{"compound": "gas-phase dissociative electron attachment e⁻ + MoMe2 → MoMe + CH3⁻", "method": "B2GP-PLYP-D3(BJ)//ωB97X-D3(BJ)", "remark": "not checked against measurements", "thermochemical threshold Eth(0 K) [eV]": 2.37}
{"compound": "β-Ga₂O₃", "system": "Mg(Ga) defect, 4i site, CN = 6 (O), mean d = 2.00 Å", "method": "r²SCAN", "minimum Mg–O interatomic distance in charge state 0 [Å]": 1.97, "off-centre displacement of the Mg atom at charge 0 [Å]": 0.09, "minimum Mg–O interatomic distance in charge state -1 [Å]": 1.99, "off-centre displacement of the Mg atom at charge -1 [Å]": 0.01}
{"compound": "Hf₀.₅Zr₀.₅O₂ in the tetragonal P42/nmc structure with Ga replacing 6.25% of the cations, charge-balanced by vacancies on 1.56% of the O sites", "system": "coherent with the (111) plane of the polar phase at 0% biaxial strain, in its own most stable orientation, one SQS supercell (Hf₁₅Zr₁₅Ga₂O₆₃)", "method": "r²SCAN", "remark": "the same calculation in r2SCAN+rVV10 missed its lab check; the tetragonal cell is distorted, and is tetragonal only on average; linear only in small fields", "mean static relative permittivity at constant strain": 50.2, "static permittivity normal to the film at fixed strain, with its fourfold axis at about 55° to the film's normal": 45.3, "smallest principal static relative permittivity, strain-clamped": 19.3, "intermediate principal low-frequency dielectric constant at constant strain, ionic plus electronic": 58.7, "largest eigenvalue of the static dielectric tensor at fixed strain": 72.4}
{"compound": "otherwise chlorine-terminated Si(001)-2×1 surface", "system": "reaction SbH3(g) → SbH2* + H* (dissociative adsorption) at the two atoms of one dimer (bare Si and bare Si), A_cell = 2.36 nm²", "method": "HSE06-D3(BJ)//r²SCAN+rVV10", "remark": "its k-points omit Γ, so the gap may be too wide", "calculated E_gap (thin slab, incl. surface states, before reaction) [eV]": 1.56, "E_HOMO − E_vac of the slab before the reaction step [eV]": -6.32, "slab ε_LUMO referenced to the vacuum level (before reaction) [eV]": -4.76, "calculated thin-slab band gap with surface states for the activated complex [eV]": 1.76, "calculated post-reaction bandgap of the thin slab with surface states included and the products still adsorbed [eV]": 2.29}
{"compound": "model native oxide of W: a-WO₃, 4.1 OH nm⁻²", "system": "reaction Hf(NMe2)4 → HfC8H24N4(H2)* (in which the surface's O-H bond parts, with what it took from the surface in brackets; Hf(NMe2)4 = tetrakis(dimethylamido)hafnium) at a full inhibitor layer of (dimethylamino)trimethylsilane (bound by SiMe3(NMe2) + H* → SiC3H9* + C2H7N; 2.7 per nm²), in-plane cell area 1.46 nm²", "method": "optB88-vdW//r²SCAN+rVV10", "remark": "not checked against measurements; one patch of a glass that a learned potential made", "energy of the adsorbed products relative to the separated reactants [eV]": 1.14}
{"compound": "amorphous form of InGaZnO₄", "system": "O atom (neighbours Zn at 2.06 Å (which has 4 O), In at 2.11 Å (5 O), In at 2.15 Å (5 O), In at 2.24 Å (6 O); 2.32 Å from the defect) at an O vacancy (charge +2; the missing O was bonded to 2 In, 1 Ga and 1 Zn; nearest metals In at 2.3 Å, In at 2.3 Å, Zn at 2.5 Å, Ga at 2.9 Å and Ga at 3.2 Å)", "method": "HSE06 ΔSCF on r²SCAN geometries", "remark": "not checked against measurements; a learned potential made the glass; without the cell's charged background, about 0.2 eV higher per unit of positive charge", "O 1s core-level binding energy shift relative to the O average in the defect-free film [eV]": 0.86}
{"compound": "a bilayer of WSSe (S-W-Se from the bottom) midway between AbA BaB and AbA CbC stacking", "system": "sites lettered from the bottom, anions in capitals", "method": "HSE06-D3(BJ) on r²SCAN+rVV10 geometries", "remark": "not checked against measurements; sensitive to the layer spacing, which this method didn't relax", "total energy referenced to the AbA BaB-stacked structure [meV per unit cell]": 36.86}
{"compound": "HF-assisted hydrolysis of the Si-Cl bond of SiH(SiH₃)₂-Cl (cluster model of halogen-etched Si) in water", "system": "explicit solvation by 3 further H2O, 1 mol dm⁻³ etchant, by an associative mechanism", "method": "ωB97M-V/SMD//B3LYP-D4", "remark": "this method missed its lab check", "electronic energy change on forming the reactant complex from the isolated reactants [kJ mol⁻¹]": -30.1, "ΔEel(separated reactants → intermediate adduct) [kJ mol⁻¹]": -33.1, "TS2 electronic energy referenced to the free reactants (Si-Cl bond-breaking step involving 3 H transfers) [kJ mol⁻¹]": -19.7, "relative electronic energy of the product complex (separated reactants set to zero) [kJ mol⁻¹]": -42.5}
{"compound": "bare Mo(110)", "system": "reaction MoO2Cl2 → MoO2Cl2* (between the inhibitors) at a full inhibitor layer of ethanol (bound by EtOH → C2H5O* + ½ H2; 5.9 per nm²), 1.54 nm² cell", "method": "rev-vdW-DF2//r²SCAN+rVV10", "remark": "not checked against measurements; the inhibitors move aside, over an unknown barrier; the top may be a constrained point on the way into the layer", "saddle-point energy relative to the isolated reactants [eV]": -0.64}
{"compound": "rock-salt GaN doped with 41.7 at.% Er (cation basis)", "system": "relaxed lattice parameters and positions (zero stress), one Ga₂₈Er₂₀N₄₈ SQS, no configurational averaging", "method": "r²SCAN+rVV10", "remark": "not checked against measurements", "a-axis lattice constant [Å]": 4.569}
{"compound": "AlN (wurtzite), B content 8.33% and Gd content 8.33% of cation sites", "system": "relaxed lattice parameters and positions (zero stress), one Al₄₀B₄Gd₄N₄₈ SQS, no configurational averaging", "method": "LDA", "remark": "the same calculation in r2SCAN+rVV10 missed its lab check", "εxx^∞ (x ⊥ c)": 5.01, "ε∞,∥": 5.12}
{"compound": "gaseous Zr(MeCp)⁺", "system": "triplet, cation of: (methylcyclopentadienyl)zirconium", "method": "B2GP-PLYP-D3(BJ)//ωB97X-D3(BJ)", "remark": "the singlet is spin-contaminated, so the true gap is probably about twice this", "triplet-to-singlet electronic energy change [eV]": 0.14}